1. LuCuB$_{5}$O$_{10}$ [Ibam]: HSE06 calculated minimum vertical gap between the valence and conduction bands 4.61 eV